{"formula": "Au2BrI", "sg": "P-421m", "case": "-1% uniaxial strain along [110]", "xc": "evGW0@r2SCAN", "computed band gap [eV]": 2.54}
{"formula": "BaCaMg", "sg": "I4mm", "case": "on the lattice of BaCaZn", "xc": "HSE06", "computed band gap [eV]": 0.00}
{"formula": "Ruddlesden-Popper SnBa2O4", "xc": "PBEsol", "computed band gap [eV]": 2.76}
{"formula": "NbCo2Si2", "sg": "No. 139", "xc": "HISS+SOC", "computed band gap [eV]": 0.00}
{"formula": "ZnSiO3", "sg": "No. 38", "case": "keeping the ZnGeO3 lattice", "xc": "HSE06", "computed band gap [eV]": 4.54}
{"formula": "InMg3N3", "sg": "No. 123", "xc": "HSE06", "computed band gap [eV]": 0.00}
{"formula": "In4PAs2Sb", "sg": "No. 121", "xc": "HISS+SOC", "computed band gap [eV]": 0.62}
{"formula": "MoZr2Se3Te3", "sg": "No. 156", "xc": "PBEsol", "computed band gap [eV]": 0.00}
{"formula": "infinite-layer CuCaO2", "case": "(110)-plane biaxial strain: -1.6%", "xc": "HSE06", "computed band gap [eV]": 0.00, "experimental value": "unstrained CuCaO2 (P4/mmm): band gap = 1.5 eV"}
{"formula": "LiSrN", "sg": "P42/mmc", "xc": "evGW0@r2SCAN", "computed band gap [eV]": 1.00}
{"formula": "PdAuCu2", "sg": "R3m", "xc": "HSE06", "computed band gap [eV]": 0.00}
{"formula": "Bi2O2Se", "sg": "No. 139", "xc": "BEEF-vdW", "computed band gap [eV]": 0.42}